Computed values

crystal; system; theory; remark; result
gas-phase formation of Ga(CH3)I2 and CH4 from Ga(CH3)2I and HI by protonolysis; -; PBE0-D3(BJ)//ωB97X-D3(BJ); the same calculation in ωB97M-V missed its lab check on activation energies; enthalpy barrier at 298 K with respect to the free reactants on the singlet potential energy surface 21.0 kJ/mol
amorphous indium gallium zinc oxide with an atomic ratio of In:Ga:Zn = 1:3:6; "In atom (bonded to 5 O; 3.54 Å from the defect) at an O vacancy (charge 0; the missing O was bonded to 1 Ga and 3 Zn; nearest metals Ga at 1.4 Å, Zn at 1.7 Å, Zn at 1.8 Å, Zn at 2.5 Å and Zn at 3.5 Å)"; DFT-r2SCAN; "not checked against measurements; a learned potential made the glass; with the core hole its sign may differ"; "In 1s binding energy shift in the initial-state approximation, relative to the In mean in the pristine film -0.02 eV; initial-state contribution to the In 1s binding energy shift, referenced to the same atom with no defect present 0.03 eV"